formula, symmetry, case, theory, remark, result
HfSiO4, I41/amd, "vacancy of Hf, net spin 0 μB at charge -2 and 1 μB at charge -3", r2SCAN, one charge is never the lowest (negative U); less sure for a partly filled level, mass-weighted structural difference ΔQ = (Σ mi ΔR_i²)^½ between charge states -2 and -3 6.96 amu^½ Å; largest shift in atomic position between the relaxed -2 and -3 charge states 0.96 Å
Si dangling bond (backed by three O) near the interface of SiO2 on Si(001) under 1.5% biaxial compression, -, "within non-crystalline SiO2, 3.3 Å from interface no. 2", HSE06, one site in one model; one charge is only metastable; this method missed its lab check; includes rebonding, "mass-weighted atomic displacement on charge capture or emission, ΔQ (0/-1) 9.7 amu^½ Å"
monoclinic HfO2, P21/c, "interstitial Ir, net spin 2 μB at charge +5 and 1 μB at charge +4", HISS, an unsure charge correction, mass-weighted structural difference ΔQ = (Σ mi ΔR_i²)^½ between charge states +5 and +4 2.36 amu^½ Å; largest shift in atomic position between the relaxed +5 and +4 charge states 0.13 Å
alpha-Al2O3, R-3c, "interstitial Au, net spin 0 μB at charge +5 and 1 μB at charge +4", r2SCAN, the same atoms are lower as another defect; one charge is never the lowest (negative U); an unsure charge correction; one charge would lose its carrier to a band, mass-weighted structural difference ΔQ = (Σ mi ΔR_i²)^½ between charge states +5 and +4 1.51 amu^½ Å; largest shift in atomic position between the relaxed +5 and +4 charge states 0.17 Å
beta-Si3N4, P63/m, "C on Si's site next to interstitial H, net spin 0 μB at charge -1 and 1 μB at charge -2", DD-r²SCAN, it has rearranged away from the named sites; one charge is never the lowest (negative U), mass-weighted structural difference ΔQ = (Σ mi ΔR_i²)^½ between charge states -1 and -2 3.58 amu^½ Å; largest shift in atomic position between the relaxed -1 and -2 charge states 0.65 Å
CuAu-I ordered InGaAs2, P-4m2, "Ir on Ga's site, net spin 1 μB at charge +1 and 2 μB at charge 0", HISS, the spin is unsure, mass-weighted structural difference ΔQ = (Σ mi ΔR_i²)^½ between charge states +1 and 0 2.90 amu^½ Å; largest shift in atomic position between the relaxed +1 and 0 charge states 0.12 Å
sinoite (Si2N2O), -, "vacancy on the Si sublattice (VSi), total magnetic moment 1 μB for q = -3 and 0 μB for q = -4", HSE06, an unsure charge correction, mass-weighted structural difference ΔQ = (Σ mi ΔR_i²)^½ between charge states -3 and -4 1.68 amu^½ Å; largest shift in atomic position between the relaxed -3 and -4 charge states 0.24 Å
4H-SiC, -, "Cr incorporated on the Si sublattice (CrSi), Si_k site, net magnetic moment 3 μB when the charge is -1 and 4 μB when it is -2", r2SCAN, one charge would lose its carrier to a band, mass-weighted structural difference ΔQ = (Σ mi ΔR_i²)^½ between charge states -1 and -2 0.59 amu^½ Å; largest shift in atomic position between the relaxed -1 and -2 charge states 0.07 Å
zinc-blende Si0.5Ge0.5, "F-43m, no. 216", "F–vacancy defect pair (F_i–V_Si), atomically ordered alloy, net magnetization 1 μB/cell (q = 0), 2 μB/cell (q = -1)", r2SCAN, the same atoms are lower as another defect; the spin is unsure, mass-weighted structural difference ΔQ = (Σ mi ΔR_i²)^½ between charge states 0 and -1 2.10 amu^½ Å; largest shift in atomic position between the relaxed 0 and -1 charge states 0.11 Å
interstitial hydrogen near the interface between amorphous SiO2 and amorphous InGaZnO4 in model 2, -, "depth of 0.9 Å in amorphous SiO2 from interface 2, 1 O neighbor(s) in charge state +1, 1 Zn neighbor(s) in charge state -1", HSE06, one site in one model; one charge is only metastable; its depth differs with its charge; this method missed its lab check; includes rebonding, "mass-weighted atomic displacement on charge capture or emission, ΔQ (+1/0) 12.7 amu^½ Å"
diamond cubic Si, Fd-3m, "interstitial Tc, net spin 0 μB at charge +1 and 1 μB at charge 0", r2SCAN, -, mass-weighted structural difference ΔQ = (Σ mi ΔR_i²)^½ between charge states +1 and 0 0.39 amu^½ Å; largest shift in atomic position between the relaxed +1 and 0 charge states 0.01 Å
Si3N4/Si(111) interface with a nearby nitrogen vacancy, -, "a-Si3N4 side, 5.1 Å from interface 2, site with 3 Si nearest neighbors", HSE06, one site in one model; a metastable level; not converged with the cell's size; this method missed its lab check; includes rebonding, "mass-weighted atomic displacement on charge capture or emission, ΔQ (0/-1) 5.7 amu^½ Å"